{"compound": "alpha-KHF2", "method": "DD-r²SCANH", "excess of the least direct gap over the band gap by DD-r2SCANH [eV]": 0.00}
{"compound": "beta-Rh2As", "method": "PBEsol", "volume [Å³/atom]": 14.0}
{"compound": "Rb2Pt(CN)4", "space_group": "Imma", "method": "r2SCAN", "bulk modulus [GPa]": 19}
{"compound": "Cu7Zn4Ge", "space_group": "P-1", "method": "r2SCAN", "bulk modulus [GPa]": 136}